Within HSE06, PbGe(BO3)2 in R-3 is found to have a calculated smallest direct band-gap energy Eg,dir of 6.03 eV.

Ac2ZrSe5 in Pnma, orthorhombic was studied in HSE06, where its calculated smallest direct band-gap energy Eg,dir equals 1.71 eV.